First-principles data

r²SCAN gives tetragonal Ta5Mo4Ir (P4/mmm, tetragonal) a mean Bader basin volume (Ta) of 14.9 Å³, a mean Bader basin volume (Mo) of 17.6 Å³ and a mean Bader basin volume (Ir) of 20.6 Å³.